When Al(CH3)F2 adsorbed on Ru(0001) is calculated with detailed balance with unit sticking on r²SCAN+rVV10//rev-vdW-DF2 (remark: the same calculation in rev-vdW-DF2 missed its lab check on binding energies; some starts fell apart, so it may be short-lived), the log10 k_des(200 °C) in s⁻¹ is -1.8, the log10 k_des(300 °C) in s⁻¹ is 1.5 and the log10 k_des(400 °C) in s⁻¹ is 3.7.
When a C atom (bonded to H and 2 C) of intact adsorbed acetylacetone (enol) on hydroxylated monoclinic HfO2(-111), with 2.3 terminal OH and 2.3 bridging OH per nm² (coverage 0.76 per nm²) is calculated with PBEsol ΔSCF on r²SCAN+rVV10 geometries (remark: not checked against measurements; at best metastable, as a reacted form is lower; a bond of the surface opens), the C 1s XPS chemical shift vs. C bonded to H and 2 C in the free acetylacetone (Hacac) molecule is -1.29 eV.
When the reaction O-Zr(NMe2)3* + NH3 → O-Zr(NH2)(NMe2)2* + HNMe2 (co-reactant's ligand exchange; following O-H* + Zr(NMe2)4 → O-Zr(NMe2)3* + HNMe2; the grafted Zr is bonded to one O and one OH of the surface) on α-cristobalite SiO2(101) with 4.9 single silanols per nm² (1.63 nm² cell) is calculated with transition-state theory on ωB97M-V//r²SCAN+rVV10 (remark: r2SCAN+rVV10 missed its lab check on barriers; a barrierless path may exist; a lower path may exist), the log10(rate/s⁻¹) per free site from the gas at 1 Torr, 100 °C is -4.2, the log10(rate/s⁻¹) per free site from the gas at 1 Torr, 200 °C is -3.0, the log10(rate/s⁻¹) per free site from the gas at 1 Torr, 300 °C is -2.2, the log10(rate/s⁻¹) per free site from the gas at 1 Torr, 400 °C is -1.6, the log10(k/s⁻¹) from the adsorbed state at 100 °C is -2.5 and the log10(k/s⁻¹) from the adsorbed state at 200 °C is 0.6.
We ran HSE06 on r²SCAN geometries on a Zn atom (neighbours O at 1.91, 1.98, 1.99 and 2.06 Å; nearest metal Ga at 2.85 Å; 4.54 Å from the defect) at an O vacancy (charge +1; the missing O was bonded to 3 In and 1 Ga; nearest metals In at 2.3 Å, Ga at 2.3 Å, In at 2.4 Å, In at 2.5 Å and In at 3.6 Å) in amorphous InGaZnO4 of low density (4.75 g/cm³) (remark: a learned potential made the glass; this form is never the stable one in HSE06) and found that its atomic s spin population ρs in the PAW sphere is 0.002 electrons, its p spin population ρp inside the atom's PAW sphere is 0.002 electrons and its d-orbital spin population in the atom's PAW sphere is 0.001 electrons.
We ran HSE on Lu2MgGe2 (P4/mbm) (r2SCAN structure) and found that its specific Sharvin conductance, (001) plane is 0.280 ×10¹⁵ S/m², its specific Sharvin conductance, (100) plane is 0.187 ×10¹⁵ S/m², its specific Sharvin conductance, (110) plane is 0.177 ×10¹⁵ S/m², its specific Sharvin conductance, (101) plane is 0.268 ×10¹⁵ S/m² and its specific Sharvin conductance, (111) plane is 0.257 ×10¹⁵ S/m².
We ran HSE06 ΔSCF on r²SCAN geometries on In on Ga's site next to a vacancy of N in wurtzite GaN (P63mc) (charge +1, atom: Ga with 3 N at 1.92 to 1.93 Å, 2.0 Å from the defect) (remark: such values missed their lab check, which had only other elements) and found that its ΔEB(Ga 2p) relative to the perfect crystal is 0.83 eV.
We ran r²SCAN on an O atom (neighbours Ga at 1.88 Å (which has 4 O), Ga at 1.89 Å (4 O), In at 2.08 Å (5 O); 2.37 Å from the defect) at interstitial H (charge -1; as H on metal; nearest metals Ga at 1.7 Å, Ga at 2.2 Å, In at 2.3 Å, In at 2.9 Å and Ga at 3.1 Å) in amorphous In-Ga mixed oxide with a molar In-to-Ga ratio of 1:1 (remark: such values missed their lab check; a learned potential made the glass; usually not the lowest form at this charge; includes a lasting rearrangement of the glass) and found that its ¹⁷O quadrupole coupling constant (C_Q) is 4.81 MHz and its asymmetry ηQ of the quadrupole coupling tensor is 0.60.
We ran r²SCAN on PBEsol geometries on random vacancies on the Si sublattice of Mo₃Si (No. 223) (12% of Si sites, equivalent to 3.1 per 100 total lattice sites) and found that its density of states at the Fermi level is 0.47 states/(eV atom).
When gaseous Al(OtBu) (name: (tert-butoxo)aluminium) is calculated with ωB97M-V//ωB97X-D3(BJ) (remark: not checked against measurements), the adiabatic ionization potential is 8.60 eV.
We ran binary-encounter-Bethe (BEB) theory on Hartree-Fock orbitals with an ωB97M-V threshold on gaseous SnCl4(NCMe) (name: (acetonitrile)tetrachlorotin) (remark: not checked against measurements) and found that its peak electron-impact total ionization cross section (TICS) is 21.3 Å² and its electron energy at the ionization cross section maximum is 72 eV.
When YPd (No. 63) is calculated with PBEsol + Boltzmann transport (remark: the same calculation in r2SCAN missed its lab check), the electron-phonon resistivity at 373 K along [100] is 18.2 μΩ-cm, the b-axis phonon-limited resistivity at 373 K is 31.1 μΩ-cm, the phonon-limited electrical resistivity along c at 373 K is 13.0 μΩ-cm and the ρph,avg at 373 K (average over directions) is 18.3 μΩ-cm.
We ran a collision-limit estimate on r²SCAN-D4//PBE0-D3(BJ) on the gas-phase reaction [Mg(SMe)2]2 → 2 Mg(SMe)2 (remark: not checked against measurements) and found that its log10 of the upper limit to the high-pressure-limit rate constant (s⁻¹) at 200 °C is -3.9, its log10 of the upper limit to the high-pressure-limit rate constant (s⁻¹) at 300 °C is 0.1 and its log10 of the upper limit to the high-pressure-limit rate constant (s⁻¹) at 400 °C is 3.0.